{"formula": "cyclo-CH₂CH₂CH₂CHCHCH adsorbed on Cu(111)", "xc": "rev-vdW-DF2", "d(C_ads–Cu_surf), shortest [Å]": 2.13, "longest C–C bond in the adsorbed species [Å]": 1.53}